formula & system & functional & net Bader charge of the reacting N atom at the saddle point [e] & net Bader charge of the reacting H atom at the saddle point [e] \\
\hline
clean W(110) & reaction NH2* → NH* + H* (ligand's decomposition on a metal; following NH3 → NH2* + H), 1.13 nm² supercell & r2SCAN+rVV10 & -1.37 & 0.12 \\